Q: What does r2SCAN give for the 11 non-hydroxyl O atoms (those within 4 Å of the defect) at interstitial H (charge -1; as a hydroxyl; nearest metals Ga at 2.4 Å, In at 2.5 Å, Zn at 2.7 Å, In at 2.9 Å and In at 3.0 Å) in low-density a-InGaZnO4 model with ρ = 4.75 g·cm⁻³ (remark: not checked against measurements; a learned potential made the glass; metals trap two of the electrons, and in HSE06 such forms are almost never as stable as charge +1; without the cell's charged background, about 0.2 eV higher per unit of positive charge)?
A: The average defect-induced change in the initial-state O 1s binding energy of the same atoms is -0.14 eV.

Task: estimate the r2SCAN result for the 14 non-hydroxyl O atoms (those within 4 Å of the defect) at interstitial H (charge -1; as a hydroxyl; nearest metals Ga at 2.4 Å, Ga at 2.5 Å, In at 2.7 Å, In at 2.7 Å and Ga at 2.7 Å) in non-crystalline In-Ga oxide of metal composition In:Ga = 1:1 (remark: not checked against measurements; a learned potential made the glass; metals trap two of the electrons, and in HSE06 such forms are almost never as stable as charge +1; includes a lasting rearrangement of the glass; without the cell's charged background, about 0.2 eV higher per unit of positive charge).
Answer: average defect-induced change in the initial-state O 1s binding energy of the same atoms -0.02 eV

Task: estimate the r2SCAN result for the 11 O atoms (those within 4 Å of the defect) at interstitial H (charge -1; as H on metal; nearest metals In at 1.8 Å, In at 2.0 Å, Ga at 2.4 Å, In at 2.9 Å and In at 3.5 Å) in non-crystalline In-Ga oxide of metal composition In:Ga = 3:1 (remark: not checked against measurements; a learned potential made the glass; usually not the lowest form at this charge; includes a lasting rearrangement of the glass; without the cell's charged background, about 0.2 eV higher per unit of positive charge).
Answer: average defect-induced change in the initial-state O 1s binding energy of the same atoms -0.05 eV

Q: What does r2SCAN give for the 13 O atoms (those within 4 Å of the defect) at an O vacancy holding one H (charge -1; as H on metal; the missing O was bonded to 1 In, 1 Ga and 2 Zn; nearest metals Zn at 1.9 Å, Zn at 1.9 Å, In at 2.5 Å, Ga at 2.9 Å and In at 3.4 Å) in amorphous phase of In-Ga-Zn-O with 1:1:2 cation stoichiometry (remark: not checked against measurements; a learned potential made the glass; it may ionize in a larger cell; metals trap two of the electrons, and in HSE06 such forms are almost never as stable as charge +1; includes a lasting rearrangement of the glass; without the cell's charged background, about 0.2 eV higher per unit of positive charge)?
A: The average defect-induced change in the initial-state O 1s binding energy of the same atoms is 0.11 eV.

Q: What does r2SCAN give for the 10 O atoms (those within 4 Å of the defect) at an O vacancy (charge +2; the missing O was bonded to 3 In; nearest metals In at 2.2 Å, In at 2.2 Å, In at 2.7 Å, In at 3.4 Å and In at 3.6 Å) in amorphous phase of In-Ga-Zn-O with 3:1:1 cation stoichiometry (remark: not checked against measurements; a learned potential made the glass; includes a lasting rearrangement of the glass; without the cell's charged background, about 0.2 eV higher per unit of positive charge)?
A: The average defect-induced change in the initial-state O 1s binding energy of the same atoms is 0.21 eV.

Q: What does r2SCAN give for the 10 non-hydroxyl O atoms (those within 4 Å of the defect) at interstitial H (charge +1; as a hydroxyl; nearest metals Zn at 2.5 Å, In at 2.6 Å, In at 2.9 Å, In at 3.1 Å and Ga at 3.2 Å) in amorphous phase of In-Ga-Zn-O with 4:2:3 cation stoichiometry (remark: not checked against measurements; a learned potential made the glass; without the cell's charged background, about 0.2 eV higher per unit of positive charge)?
A: The average defect-induced change in the initial-state O 1s binding energy of the same atoms is 0.14 eV.

Q: What does r2SCAN give for the 12 O atoms (those within 4 Å of the defect) at interstitial H (charge -1; as H on metal; nearest metals In at 1.8 Å, Ga at 2.2 Å, Zn at 2.3 Å, In at 3.1 Å and In at 3.3 Å) in amorphous phase of In-Ga-Zn-O with 3:1:2 cation stoichiometry (remark: not checked against measurements; a learned potential made the glass; usually not the lowest form at this charge; without the cell's charged background, about 0.2 eV higher per unit of positive charge)?
A: The average defect-induced change in the initial-state O 1s binding energy of the same atoms is -0.15 eV.